Calculated properties

ordered Cs0.5K0.5SiH3 in R-3m was studied in r2SCAN+U ΔSCF estimate, where its estimated 5d level depth (E_C − E_5d) of divalent europium equals 1.26 eV.
SrCaSiSe2S2 in Pnma was studied in r2SCAN+U, at the ground state's structure, where its estimated 5d level depth (E_C − E_5d) of divalent europium equals 0.48 eV.